Computed values

Crystal & Symmetry & Case & Theory & Result \\
\hline
VNiF & R3m & (11-20)-oriented surface, 6.6 Å film & PET-OMAD-S (machine-learned potential) & surface energy γ 1.5 J m-2 \\
Cd2SeTe & R3m & neutral Se vacancy, 28-atom cell & PBEsol & average outward displacement of the defect's nearest neighbors -0.235 angstrom; largest displacement of a host atom 1.209 angstrom \\